DFT results

compound, space group, system, functional, remark, result
rutile SnO2, P42/mnm, "interstitial H, in the growth that favours it most, with chemical potentials relative to the elements of -0.71 eV for H", r2SCAN with HSE06 band edges, not checked against measurements, defect formation energy at the valence band maximum (q = +1) -1.92 eV; formation energy with the Fermi level at midgap -0.50 eV
ZnInGaO4, R3m, "Pb on In's site, in the growth that favours it most, with chemical potentials relative to the elements of -1.39 eV for Pb and -2.98 eV for In", r2SCAN with HSE06 band edges, not checked against measurements, defect formation energy at the valence band maximum (q = +1) -1.43 eV; defect formation energy at the valence band maximum (q = -1) 3.80 eV
zinc-blende CdS, "F-43m, cubic", "Ta_i defect, with the pure elements as reservoirs", HSE06, a lower state may be missing; an unsure finite-size correction; a hybrid suits this metal reservoir poorly; not checked against measurements, defect formation energy at the valence band maximum (q = +5) -2.29 eV
α-SnO, "P4/nmm, tetragonal", "Na_i defect, in the growth that favours it most, with chemical potentials relative to the elements of -1.54 eV for Na", r2SCAN+rVV10 with HSE06 band edges, an unsure finite-size correction; a lower state may be missing; not checked against measurements, defect formation energy at the valence band maximum (q = +1) 2.37 eV; formation energy with the Fermi level at midgap 2.50 eV
w-AlN, -, "Mg_i defect, in the growth that favours it most, with chemical potentials relative to the elements of 0 eV for Mg", r2SCAN with HSE06 band edges, a lower state may be missing; not checked against measurements, defect formation energy at the valence band maximum (q = +2) -1.03 eV; defect formation energy at the valence band maximum (q = 0) 9.09 eV; formation energy with the Fermi level at midgap 4.57 eV
zinc-blende SiC, -, "H_i defect, in the growth that favours it most, with chemical potentials relative to the elements of -0.71 eV for H", r2SCAN with HSE06 band edges, not checked against measurements, defect formation energy at the valence band maximum (q = +1) 1.28 eV; defect formation energy at the valence band maximum (q = -1) 4.87 eV; formation energy with the Fermi level at midgap 2.39 eV
hafnon (HfSiO4), -, "Ru_i defect, in the growth that favours it most, with chemical potentials relative to the elements of 0 eV for Ru", r2SCAN with HSE06 band edges, a lower state may be missing; not checked against measurements, defect formation energy at the valence band maximum (q = -4) 30.16 eV; formation energy with the Fermi level at midgap 5.99 eV
tetragonal BaTiO3, P4mm, "Ru on Ba's site, in the growth that favours it most, with chemical potentials relative to the elements of 0 eV for Ru and -5.08 eV for Ba", r2SCAN with HSE06 band edges, the perfect host is probably unstable at 0 K; not checked against measurements, defect formation energy at the valence band maximum (q = -1) 5.70 eV; defect formation energy at the valence band maximum (q = -2) 8.89 eV; formation energy with the Fermi level at midgap 1.81 eV
zinc-blende InAs, -, "C_i defect, in the growth that favours it most, with chemical potentials relative to the elements of 0 eV for C", r2SCAN+rVV10 with HSE06 band edges, a lower state may be missing; not checked against measurements, defect formation energy at the valence band maximum (q = +3) 5.40 eV; defect formation energy at the valence band maximum (q = +2) 4.55 eV; defect formation energy at the valence band maximum (q = +1) 4.49 eV; formation energy with the Fermi level at midgap 4.70 eV
alpha-GeSe, -, "N_Se defect, in the growth that favours it most, with chemical potentials relative to the elements of -1.03 eV for N and -0.45 eV for Se", r2SCAN+rVV10 with HSE06 band edges, not converged with the cell's size; not checked against measurements, defect formation energy at the valence band maximum (q = 0) 2.41 eV
orthorhombic HfZrO4, "Cmmm, orthorhombic", "C_Zr defect, in the growth that favours it most, with chemical potentials relative to the elements of -1.89 eV for C and -9.04 eV for Zr", r2SCAN with HSE06 band edges + a polaron self-interaction correction, the host itself is unstable; the chemical potentials are unsure; not checked against measurements, defect formation energy at the valence band maximum (q = +1) 1.60 eV
sapphire (Al2O3), -, "As_i defect, in the growth that favours it most, with chemical potentials relative to the elements of 0 eV for As", r2SCAN with HSE06 band edges, a lower state may be missing; the guest may have taken a host atom's site; an unsure finite-size correction; not checked against measurements, defect formation energy at the valence band maximum (q = +5) -6.03 eV